First-principles data

monoclinic InGaN2 [Cm, no. 8] by PBEsol → atomic volume 13.3 Å^3/atom
tetragonal TiNiSi2 [P4/mmm, no. 123], (010) plane strained biaxially by +0.75% by PBEsol → atomic volume 12.5 Å^3/atom